formula; space group; case; functional; computed energy band gap [eV]; experimental value
Zr3Pd4Bi2As2; I-42m; -; GW (G0W0@r2SCAN); 0.5; -
K3La3S3Te2Se; Cm, no. 8; -; HISS; 2.9; -
C49-TiSi2; -; -1% isotropic strain within the (100) plane; HSE06; 0.0; unstrained TiSi2 (C49, Cmcm): band gap 0 eV (metallic, no gap)
BaSrZnSb2; Cmc21, no. 36; -; HSE06; 0.8; -
LaPt2PdSi2; P-3m1, no. 164; -; HSE06; 0.0; -
InVO2; R-3m, no. 166; sheared by +3% between the [0001] and [1-100] axes; HSE03; 0.0; -
zinc blende CdSe; F-43m, no. 216; -; WC+SOC; 0.3; band gap 1.7 eV (sphalerite, 300 K, direct)
CaAu3Ga2; Cmmm, no. 65; -; HSE06; 0.0; -
KHBr2; P63/mmc, no. 194; -; PBEsol; 4.6; -
Ca2TaO4; I4/mmm, no. 139; 2 GPa; HSE12; 0.0; -
Al2C; P63/mmc; -; LDA; 0.0; -
Al3BP4; R3m, no. 160; -; HSE06; 1.9; -